## a-InGaZnO4 at a low density of 5.24 g/cm³, O atom (neighbours Ga at 1.85 Å (which has 4 O), Zn at 1.98 Å (4 O), Zn at 2.00 Å (4 O), Zn at 2.29 Å (4 O); 2.15 Å from the defect) at an O vacancy (charge +2; the missing O was bonded to 1 Ga and 2 Zn; nearest metals Zn at 1.9 Å, Zn at 2.0 Å, Ga at 2.2 Å, Zn at 3.3 Å and Ga at 3.5 Å), 1 eV broadening, energy scale calibrated to ZnO's measured peak
r²SCAN with a full core hole results
remark: such values missed their lab check; a learned potential made the glass
rising-edge energy at 0.25 Mb in the O K-edge absorption spectrum: 532.32 eV
E_centroid (O K-edge XAS, 528–548 eV): 538.53 eV
E_peak (O K-edge XAS, peak 1 of 2): 533.8 eV
energy of the 2nd of 2 peaks in the O K-edge XANES: 542.1 eV